Simulation summary

ordered Ba0.75Sr0.25 (Cmcm), neutral Ba-site vacancy (V_Ba) (next to 8 Ba), 32-atom supercell | r²SCAN | average outward breathing displacement of the defect's nearest neighbours: -0.186 Å | greatest distance moved by any host atom: 0.251 Å
TiNbWRu (Pmmm), neutral Ti-on-Nb antisite, 32-atom cell | r²SCAN | average outward breathing displacement of the defect's nearest neighbours: -0.005 Å | greatest distance moved by any host atom: 0.020 Å